Mn3NiN (Pm-3m) | GGA-PBEsol (remark: doubtful) | density 7.589 g/cm³
PbSnSSe (R3m) | rev-vdW-DF2 | density 5.297 g/cm³ | mean distance to the nearest neighbour 2.744 Å | lattice constant a 3.946 Å | lattice constant c 30.47 Å | mean distance from the Sn site to its 4 nearest neighbours 2.898 Å
CuGeO2 (No. 129) | GGA-PBE | density 4.772 g/cm³ | mean distance to the nearest neighbour 2.041 Å | lattice constant a 3.778 Å | lattice constant c 8.202 Å | mean distance from the Cu site to its 4 nearest neighbours 1.956 Å
Na2ZnSe2 (No. 14) | GGA-PBE | density 3.599 g/cm³ | mean distance to the nearest neighbour 2.643 Å | lattice constant a 9.256 Å | lattice constant b 7.418 Å | lattice constant c 7.247 Å | β of the conventional cell 92.89 °
WNbS2Se2 (No. 187) | PBE+D3(BJ) | density 7.193 g/cm³ | mean distance to the nearest neighbour 2.501 Å | lattice constant a 3.274 Å | lattice constant c 12.40 Å | mean distance from the Nb site to its 6 nearest neighbours 2.568 Å
β-titanium | GGA-PBEsol | density 4.834 g/cm³ | mean distance to the nearest neighbour 2.775 Å | lattice constant a 3.204 Å | mean distance from the Ti site to its 8 nearest neighbours 2.775 Å [observed: density 4.35 g/cm³ (β, bcc, high-temperature phase), a = 3.306 Å (β, bcc, high-temperature phase, above 880 °C)]
HfMo (Cmmm) | GGA-PBE | density 12.41 g/cm³ | mean distance to the nearest neighbour 2.790 Å | lattice constant a 3.353 Å | lattice constant b 4.912 Å | lattice constant c 4.461 Å | mean distance from the Hf site to its 14 nearest neighbours 3.074 Å
Co2PtSi6 (No. 71) | GGA-PBEsol | density 6.562 g/cm³ | mean distance to the nearest neighbour 2.324 Å | lattice constant a 3.813 Å | lattice constant b 5.593 Å | lattice constant c 11.43 Å | mean distance from the Pt site to its 8 nearest neighbours 2.472 Å